DFT results

When Ca on Hf's site next to interstitial F in monoclinic HfO2 in P21/c (net spin 1 μB at charge -2 and 0 μB at charge -3, in a metastable form at charge -3) is calculated with r²SCAN + one-dimensional multiphonon theory with HSE06 coupling (remark: one charge is never the lowest (negative U); the host also self-traps holes; from an extrapolated curve; other routes probably dominate; near or past the s-wave limit, so it only shows fast capture; depends on where the coupling is taken; such values missed their lab check badly, and real capture can be far faster), the hole-capture cross section of the -3 charge state at 300 K, direct multiphonon process is 1.7e-13 cm².

We ran HISS + one-dimensional multiphonon theory with HSE06 coupling on Y on Si's site in 4H-SiC in P63mc (on the quasi-cubic site of Si, net spin 1 μB at charge 0 and 0 μB at charge -1) (remark: from an extrapolated curve; other routes probably dominate; such values missed their lab check badly, and real capture can be far faster) and found that its hole-capture cross section of the -1 charge state at 300 K, direct multiphonon process is 3.6e-15 cm².